1. CrAgSrSe3 (space group P2_1/m), Br dopant on a Se site (next to 3 Ag and 1 Cr), dopant: Br, 16.7%: HSE12s net magnetic moment of the simulation cell (spin only) 7 μ_B, maximum local spin moment 3.749 μ_B
2. CuAlSTe (space group Cc), As substituting for Te, 1 in 10: PBEsol+D3(BJ) (remark: doubtful: the moment doesn't fit the electron count, so bands are partly filled on this k-mesh) net magnetic moment of the simulation cell (spin only) 0.528 μ_B, maximum local spin moment 0.064 μ_B
3. tetragonal PbTiO3 (space group P4mm), Mn substituting for Ti, 1 in 8: r²SCAN+rVV10 net magnetic moment of the simulation cell (spin only) 3 μ_B, maximum local spin moment 2.476 μ_B
4. θ-aluminium oxide, neutral Al-site vacancy (4-fold site), supercell of 30 atoms: DFT-r2SCAN net magnetic moment of the simulation cell (spin only) 3 μ_B, maximum local spin moment 0.714 μ_B
5. Sr2OPo (space group P4/nmm), neutral O-site vacancy, supercell of 32 atoms: DFT-PBEsol (remark: doubtful) net magnetic moment of the simulation cell (spin only) 0.253 μ_B, maximum local spin moment 0.024 μ_B
6. geikielite (MgTiO3) (space group R-3), Br substituting for O, 1 in 24: DFT-PBEsol net magnetic moment of the simulation cell (spin only) 1 μ_B, maximum local spin moment 0.300 μ_B
7. AlGa3B3N7 (space group R3m), O dopant on a N site (site 7 of 7), dopant: O, 14.3%: DFT-PBEsol net magnetic moment of the simulation cell (spin only) 0.951 μ_B, maximum local spin moment 0.107 μ_B
8. CoAgCl3, neutral Co-site vacancy in a sheet, supercell of 20 atoms: DFT-PBEsol (remark: not the ground state) net magnetic moment of the simulation cell (spin only) 11 μ_B, maximum local spin moment 2.581 μ_B
9. potassium triniobate (KNb3O8) (space group P2_1/m), Zr dopant on a Nb site (4-fold site), 1 in every 12 substituted: r²SCAN+D3(BJ) net magnetic moment of the simulation cell (spin only) 1 μ_B, maximum local spin moment 0.184 μ_B
10. Al2MgSe4 (space group P-42m), neutral Al-on-Mg antisite defect, supercell of 28 atoms: TASK (remark: doubtful: the moment doesn't fit the electron count, so bands are partly filled on this k-mesh) net magnetic moment of the simulation cell (spin only) 0.704 μ_B, maximum local spin moment 0.029 μ_B
11. yttrium orthovanadate (YVO4) (space group Cmcm), Hf dopant on an Y site, 1 in every 6 substituted: DFT-r2SCAN net magnetic moment of the simulation cell (spin only) 0.996 μ_B, maximum local spin moment 0.210 μ_B
12. Cr2SnTe4 (space group I4_1/amd), neutral Te-site vacancy, supercell of 28 atoms: r²SCAN+rVV10 (remark: doubtful: the moment doesn't fit the electron count, so bands are partly filled on this k-mesh) net magnetic moment of the simulation cell (spin only) 27.22 μ_B, maximum local spin moment 3.782 μ_B
13. TiYLaO5 (space group P1), neutral Ti-site vacancy, supercell of 32 atoms: r²SCAN+rVV10 net magnetic moment of the simulation cell (spin only) 4 μ_B, maximum local spin moment 1.178 μ_B
14. Ba2BiTaO6 (space group C2/m), Ni substituting for Bi, 1 in 4: DFT-r2SCAN (remark: doubtful: the moment doesn't fit the electron count, so bands are partly filled on this k-mesh) net magnetic moment of the simulation cell (spin only) 1.909 μ_B, maximum local spin moment 1.710 μ_B
15. Lu2GeSiO7 (space group Cm), neutral Lu-site vacancy, supercell of 33 atoms: DFT-PBEsol net magnetic moment of the simulation cell (spin only) 1 μ_B, maximum local spin moment 0.420 μ_B
16. Al2AuAgO4 (space group P-6m2), neutral Ag-on-Al antisite defect, supercell of 32 atoms: DFT-r2SCAN (remark: doubtful: the moment doesn't fit the electron count, so bands are partly filled on this k-mesh) net magnetic moment of the simulation cell (spin only) 0.608 μ_B, maximum local spin moment 0.278 μ_B